Calculated properties

- trigonal Te [No. 152]: LDA Hill shear modulus 24.66 GPa, polycrystalline Young's modulus (Hill) 61.29 GPa, stiffness matrix element C11 59.31 GPa, stiffness matrix element C12 15.52 GPa, stiffness matrix element C13 35.48 GPa, stiffness matrix element C33 87.01 GPa [experimental value: shear modulus = 16.7 GPa (polycrystal, 298 K), Young's modulus = 40 GPa (hexagonal), C11 = 32.7 GPa (single crystal, 295 K, sound velocity), C12 = 9 GPa (single crystal, 293 K, ultrasonic), C13 = 24.9 GPa (single crystal), C33 = 71 GPa (single crystal)]
- NaCl-type ScP: PBEsol (remark: without LO-TO splitting) highest phonon wavenumber at q = 0 (without LO–TO splitting) 323 cm⁻¹
- tetragonal SnSi$_{3}$ [No. 115], biaxially strained by +2% in the (110) plane: PBEsol (remark: without LO-TO splitting) highest phonon wavenumber at q = 0 (without LO–TO splitting) 440 cm⁻¹
- PbHfO2S [Pmm2], at 12 GPa: PBE calculated bandgap 1.27 eV
- trigonal LaScS$_{3}$ [No. 156]: r²SCAN CBM effective mass 1.56 m0
- trigonal Ta$_{3}$Nb$_{3}$C$_{4}$ [No. 156]: PET-OMAD-S (machine-learned potential) cell volume per atom 13.1 Å3/atom
- CrBr$_{3}$, free-standing 2D crystal: PBEsol ionization potential 6.11 eV
- orthorhombic Rb$_{2}$GeSnIBr$_{5}$ [No. 47]: PBE+D3(BJ) (remark: doubtful: it includes the strain energy of another functional's geometry) formation energy per atom -1.40 eV/atom
- Ga4B3P7 [Cm], -1.5% uniaxial strain along [001]: HSE06@PBE calculated bandgap 1.39 eV
- body-centered cubic V: PBEsol compression modulus 198 GPa [experimental value: bulk modulus = 161.9 GPa (bcc)]
- rhombohedral Li$_{2}$TaNbO$_{6}$ [No. 146], biaxially strained by +2.25% in the (10$\bar{1}$0) plane: HSE06@PBE calculated smallest direct gap 6.024 eV
- orthorhombic Hf$_{2}$SnGeO$_{8}$ [No. 71], at a pressure of 2.5 GPa: PBEsol lowest zone-center optical phonon frequency (negative if imaginary) 37.93 cm⁻¹